DFT results

With rev-vdW-DF2, we obtain for MoCl5(ads) on clean Cu(111) (molecular adsorption, coverage 1.14 nm⁻²) a shortest Mo(adsorbate)-Cu(surface) bond length of 2.60 Å.